Formula & Space group & Case & Method & Remark & Result \\
\hline
ordered HgS0.2Se0.4Te0.4 & R3m & (11-20) surface, 6.8 Å slab & Stillinger-Weber (force field) & - & surface energy 0.5 J/m2 \\
CaY2Te2Se2 & P2/m & bismuth-for-selenium substitution (Bi_Se), sublattice concentration 1/8 & r²SCAN & doubtful: it includes the strain energy of another functional's geometry & substitution energy 3.5 eV \\
InGaMgO4 & R3m & lithium-for-magnesium substitution (Li_Mg), sublattice concentration 1/4 & PBE & - & net spin moment of the cell 0.999 μB; largest spin moment on one atom 0.172 μB \\
ordered Ta1.5Nb0.5O5 & P1 & - & PBEsol & - & density 7.883 g/cm³; mean distance to the nearest neighbour 1.885 Å; lattice constant a 4.872 Å; lattice constant b 5.529 Å; lattice constant c 6.851 Å; mean distance from Nb to its 6 nearest neighbours 2.005 Å \\
PtPd3Ni2Si3 & Amm2 & - & MACE-MPA-0 (machine-learned potential) & - & lowest optical phonon at the zone centre (negative if imaginary) 76.11 cm⁻¹ \\
Re & P63/mmc & (10-10) surface, 9.6 Å film & PBE & - & mean distance to the nearest neighbour 2.679 Å; distance between the film's outermost nuclei 8.533 Å; shortest distance between two atoms 2.655 Å \\
rutile SnO2 & P42/mnm & (101) surface, 10.8 Å film & PBE+D3(BJ) & doubtful: it includes the strain energy of another functional's geometry & surface energy 1.8 J/m2 \\
ZnSiN2 (zinc silicon nitride) & P3m1 & - & PBEsol & - & hole mass (harmonic mean over directions) 0.594 m_e \\